Calculated properties

Tellurium incorporated on the oxygen sublattice in alpha-Al2O3 [R-3c, rhombohedral] (net spin 0 μB at charge 0 and 1 μB at charge -1) was studied in DD-r2SCAN (remark: one charge is never the lowest (negative U)), where its mass-weighted lattice relaxation ΔQ between the 0 and -1 charge states equals 6.88 amu^½ Å and its largest single-atom relaxation between charge states 0 and -1 equals 0.82 Å. Within HISS, a carbon-on-silicon antisite adjacent to a fluorine interstitial defect in 4H-SiC (on the hexagonal site of Si, net spin 1 μB at charge 0 and 0 μB at charge -1, in a metastable form at charge -1) (remark: one charge is never the lowest (negative U); the pair isn't bound at some charges) is found to have a mass-weighted lattice relaxation ΔQ between the 0 and -1 charge states of 2.09 amu^½ Å and a largest single-atom relaxation between charge states 0 and -1 of 0.33 Å. Sn on Si's site next to interstitial Cu in diamond cubic Si [Fd-3m] (net spin 0 μB at charge +1 and 1 μB at charge 0) was studied in DFT (r2SCAN) (remark: depends on the cell's size), where its mass-weighted lattice relaxation ΔQ between the +1 and 0 charge states equals 0.26 amu^½ Å and its largest single-atom relaxation between charge states +1 and 0 equals 0.01 Å.